r2SCAN+rVV10 gives Li$_{2}$NaPH$_{2}$ (Pmc2$_{1}$) a volume of 13 Å^3/atom.